{"formula": "monoclinic Ba₃SrAu₄Sn₂", "sg": "C2", "xc": "PBEsol", "formation energy per atom [eV/atom]": -0.73}
{"formula": "trigonal Ta₄W₂Mo₃", "sg": "P3̄m1", "xc": "PBEsol", "formation energy per atom [eV/atom]": -0.15}